Calculated properties

HSEsol+SOC gives the PbSn5Se6 (010) surface in C2/m, #12 (film 6.3 angstroms in thickness) a WF of 4.53 eV.
r²SCAN gives CsAlTe2 in I4/mcm, #140 a cell volume per atom of 38.0 Å³ per atom.
r²SCAN predicts that ordered CsHgBrI1.5Cl0.5 in Pm, #6 has a theoretical band gap of 2.50 eV.
r²SCAN predicts that the (100) surface of WRh3 in Pmmn (10.8 Å film) has an average distance from each atom to its closest neighbor of 2.598 Å, a separation of the film's two opposite outermost atomic planes of 8.708 Å and a closest atom–atom distance of 2.520 Å.